DFT results

O vacancy near the interface of nitrided SiO2 on 4H-SiC(11-20), z = 2.6 Å into a-SiO2 (z = 0 at interface 1), bonding neighbors: 2 Si by HSE06 (remark: one site in one model; its rebonding leaves an atom further out short of a bond; not converged with the cell's size; a charge may be bound only by the small cell; this method missed its lab check) -> effective correlation energy U (charge +1) -2.26 eV